Computed values

compound	functional	remark	result
film of tetragonal TaP(103) on rhombohedral KSmS2(10-14), coincidence cell 2	r²SCAN+rVV10	this method failed a lab check: work of separation	work of separation W_sep 0.621 J/m2
film of rhombohedral NiS(11-20) on monoclinic Ni5Ge3(001)	r²SCAN+rVV10	-	work of separation W_sep 2.15 J/m2; shortest nearest-neighbour distance across the interface 2.17 Å; work function of NiS minus that of Ni5Ge3 0.935 eV
P63mc CdS(10-10) on Pbam Pb3O4(110)	r²SCAN+rVV10	-	work of separation W_sep 0.379 J/m2; shortest nearest-neighbour distance across the interface 2.23 Å; interface dipole potential 0.703 eV
film of InSe(0001) (P6_3/mmc) on tetragonal PbTiO3(100)	r²SCAN+rVV10	-	work of separation W_sep 0.339 J/m2; shortest nearest-neighbour distance across the interface 3.08 Å; interface dipole potential -0.0599 eV
film of tetragonal ZrS(001) on orthorhombic Co2Si(001), coincidence cell 2	r²SCAN+rVV10	-	work of separation W_sep 2.17 J/m2; shortest nearest-neighbour distance across the interface 2.28 Å; work function of ZrS minus that of Co2Si -1.48 eV
film of cubic SrSe(100) on cubic ZnTe(110)	r²SCAN+rVV10	-	work of separation W_sep 0.256 J/m2; shortest nearest-neighbour distance across the interface 2.55 Å; interface dipole potential -0.978 eV
film of orthorhombic PbZrO3(001) on monoclinic Ga2O3(100), coincidence cell 2	r²SCAN+rVV10	-	work of separation W_sep 1.90 J/m2; shortest nearest-neighbour distance across the interface 1.97 Å; interface dipole potential -1.34 eV
film of rhombohedral GeSb2Te4(0001) on monoclinic ScAl3N4(010) [wurtzite (11-20)]	r²SCAN+rVV10	-	work of separation W_sep 0.477 J/m2; shortest nearest-neighbour distance across the interface 2.93 Å; interface dipole potential 0.0414 eV